We ran PBEsol ΔSCF on r²SCAN geometries on the point defect Te_As in zinc-blende aluminum arsenide (charge +1, atom: As with 4 Al at 2.43 to 2.46 Å, 4.1 Å from the defect) (remark: such values missed their lab check; one k-point can split like atoms by about 0.3 eV) and found that its As 3d core-level binding energy shift from the defect-free crystal is 0.33 eV.

We ran HSE06 ΔSCF on r²SCAN geometries on As on Si's site next to F on C's site in 4H-SiC (P63mc) (4H polytype, charge 0, on the Si site with 4 C at 1.89 to 1.90 Å and the C site with 4 Si at 1.89 Å, atom: As with 3 C at 1.97 to 2.00 Å and 1 F at 2.56 Å, part of the defect) (remark: such values missed their lab check) and found that its As 3d XPS chemical shift vs. As on the Si site (q = +1) is -1.99 eV.